Computed values

Crystal; Space group; Functional; ΔE_f [eV atom⁻¹]; expt.
CsSn2O2F5; Cmmm; r2SCAN+rVV10; -2.6; -
HfCoGa5; P4/mmm; BEEF-vdW; -0.3; -
NaKO; Pnma, #62; r2SCAN; -1.2; -
ZrTe3; P21/m; rev-vdW-DF2; -0.7; -
B2SeS; P2/m, #10; r2SCAN+rVV10; -0.3; -
GaIr2La2; Cmce, #64; r2SCAN; -0.8; -
SnTb2I2; R-3m, #166; vdW-DF3-opt2; -1.1; -
SnAuSrBa; F-43m, #216; r2SCAN; -0.7; -
Ag3PO4; C2/c; r2SCAN; -1.2; Ag3PO4 (cubic, P-43n): formation enthalpy -990 kJ/mol, or -1.28 eV/atom (298 K)
WAl3N5; P1, #1; r2SCAN; -1.0; -
KTh2C2Te2; C2/m; r2SCAN+rVV10; -1.1; -
Sn2Au2Cs; I4/mmm, #139; r2SCAN; -0.2; -